ωB97X-D3(BJ) predicts that gaseous NFBr2 (name: dibromofluoroamine) has a N-F distance of 1.394 Å, a N-Br distance (center to ligand) of 1.895 Å, a Br-N-Br angle of 109 degrees and a Br-N-F angle of 105 degrees.